Calculated properties

Formula; Symmetry; System; Method; Remark; Result
zinc-blende GaAs; F-43m; O on As's site, net spin 1 μB at charge 0 and 0 μB at charge -1; HISS; "one charge is never the lowest (negative U); one vibration describes it poorly; such values missed their lab check"; "ħΩ (charge 0, 0/-1 configuration coordinate) 16 meV; Huang-Rhys parameter for charge state -1, from the relaxed geometry of charge state 0 30; ħΩ (charge -1, 0/-1 configuration coordinate) 20 meV"
monoclinic InGaZnO4; P2/m, no. 10; Ga–Zn complex (Ga_Zn–Zn_Ga), no cation disorder, net spin moment 1 μB in charge state +1 and 0 μB in charge state 0, charge state 0 being a metastable configuration; r2SCAN meta-GGA; "one charge would lose its carrier to a band; such values missed their lab check"; "ħΩ (charge +1, +1/0 configuration coordinate) 28 meV; Franck–Condon relaxation energy in charge state 0 after a vertical transition from charge state +1 0.41 eV; Huang-Rhys parameter for charge state 0, from the relaxed geometry of charge state +1 7.9; ħΩ (charge 0, +1/0 configuration coordinate) 34 meV; emission FWHM at 0 K for electron capture in charge state +1 0.37 eV"
rutile TiO2; P42/mnm, no. 136; Co substituting for Ti (Co_Ti), spin magnetic moments of 3 and 2 μB in charge states +2 and +1, respectively; DD-r²SCAN; "the same atoms are lower as another defect; one charge is never the lowest (negative U); depends on the cell's size; such values missed their lab check"; "ħΩ (charge +2, +2/+1 configuration coordinate) 25 meV; Franck–Condon relaxation energy in charge state +1 after a vertical transition from charge state +2 1.10 eV; Huang-Rhys parameter for charge state +1, from the relaxed geometry of charge state +2 34; ħΩ (charge +1, +2/+1 configuration coordinate) 27 meV"
alpha-GaN; -; Be–Sc complex (Be_Ga–Sc_Ga), spin magnetic moments of 1 and 0 μB in charge states 0 and -1, respectively; r2SCAN meta-GGA; "one charge would lose its carrier to a band; such values missed their lab check"; "ħΩ (charge 0, 0/-1 configuration coordinate) 29 meV; Franck–Condon relaxation energy in charge state -1 after a vertical transition from charge state 0 0.95 eV; Huang-Rhys parameter for charge state -1, from the relaxed geometry of charge state 0 19; ħΩ (charge -1, 0/-1 configuration coordinate) 46 meV; emission FWHM at 0 K for electron capture in charge state 0 0.43 eV"